DFT results

- post-titanite CaGe2O5, Au at the Ge position (6-fold site), 1 in every 8 substituted: HSE06 hybrid DFT calculated widest band gap in the vicinity of the Fermi level 1.728 eV, calculated occupied-unoccupied gap 1.728 eV, M_tot per cell 1 μB, highest spin magnetic moment among all atomic sites 0.365 μB